{"formula": "wurtzite GaN", "sg": "P63mc", "case": "Fe on Ga's site next to a vacancy of Ga, net spin 2 μB at charge 0 and 3 μB at charge -1", "xc": "r²SCAN", "remark": "the spin is unsure; may be a broken-symmetry spin state", "mass-weighted atomic displacement between the relaxed 0 and -1 charge states [amu^½ Å]": 1.34, "peak atomic displacement for the 0/-1 charge-state pair [Å]": 0.07}
{"formula": "m-zirconia", "case": "As_{O} defect, on O bonded to 3 Zr at 2.09 Å on average, magnetization 1 μB per cell at charge +2 and 0 μB per cell at charge +1", "xc": "HSE06", "remark": "it has rearranged away from the named sites; one charge is never the lowest (negative U)", "mass-weighted atomic displacement between the relaxed +2 and +1 charge states [amu^½ Å]": 3.97, "peak atomic displacement for the +2/+1 charge-state pair [Å]": 0.34}
{"formula": "low quartz (silica)", "case": "P_{Si}–P_{Si} center, net spin moment: 1 μB for charge +1, 0 μB for charge 0", "xc": "r²SCAN", "remark": "one charge is never the lowest (negative U)", "mass-weighted atomic displacement between the relaxed +1 and 0 charge states [amu^½ Å]": 4.26, "peak atomic displacement for the +1/0 charge-state pair [Å]": 0.62}
{"formula": "silicon-I", "case": "Sb_{Si}–C_{Si} center, net spin moment: 0 μB for charge +1, 1 μB for charge 0", "xc": "HSE06", "remark": "the pair isn't bound at some charges", "mass-weighted atomic displacement between the relaxed +1 and 0 charge states [amu^½ Å]": 2.04, "peak atomic displacement for the +1/0 charge-state pair [Å]": 0.32}